Calculated properties

When MnReF6 (#87) is calculated with DFT (r2SCAN), the magnetic polarization (J = μ_0M) from r2SCAN is 0.18 T. We ran DFT (r2SCAN) on Mn3RhPt4 (#139) and found that its magnetic polarization (J = μ_0M) from r2SCAN is 0.36 T. When Ca3FeRhO6 (#167) is calculated with DFT (r2SCAN), the magnetic polarization (J = μ_0M) from r2SCAN is 0.00 T. We ran DFT (r2SCAN) on K3Mn2OsH9 (#166) and found that its magnetic polarization (J = μ_0M) from r2SCAN is 0.00 T. When Ta4FeNiB4 (P4/mnc) is calculated with DFT (r2SCAN), the magnetic polarization (J = μ_0M) from r2SCAN is 0.00 T. We ran DFT (r2SCAN) on FeSbO3 (#99) and found that its magnetic polarization (J = μ_0M) from r2SCAN is 0.00 T. We ran DFT (r2SCAN) on FeOsCl8 (#63) and found that its magnetic polarization (J = μ_0M) from r2SCAN is 0.00 T. When KBiFe2O5 (#123) is calculated with DFT (r2SCAN), the magnetic polarization (J = μ_0M) from r2SCAN is 0.00 T.